CGe₃ (space group P6̄m2, No. 187) | PBE+D3(BJ) | near-Fermi-level density of states (DOS, window half-width ≈ 0.2 eV) 0.240 states/eV per atom